Calculated properties

KZn4AsP2 [R-3m]
functional: PBEsol
conduction-band effective mass: 0.30 mₑ

In3P2SI [Pmn21]
functional: r2SCAN+rVV10
magnetic moment: 0.00 μB per atom

SbPO4 [P21/m]
functional: r2SCAN+rVV10 with independent particles and HSE06's gap, where absorption reaches 1 per μm
remark: by direct transitions alone, 0.36 eV above the indirect gap
photon energy at which the absorption coefficient reaches 1 μm⁻¹: 5.83 eV

calcium gallium silicide Ca2GaSi3 [R3m]
functional: r2SCAN
volumetric mass density: 2.89 g/cm^3
cohesive energy Ec: 3.95 eV atom⁻¹
density of states at the Fermi level: 0.22 per eV per atom

intermetallic PaOs2 [I-42d]
functional: r2SCAN
mean atomic volume: 17.8 Å3/atom

ThTiBr4Cl4 [I-4]
functional: HSE06
calculated Eg^dir: 3.22 eV

calcium zinc oxide CaZn4O5 [Cm]
functional: r2SCAN
E_form: -1.88 eV atom⁻¹

palladium indium antimonide Pd5InSb [P4/mmm]
functional: r2SCAN
mean atomic volume: 17.3 Å3/atom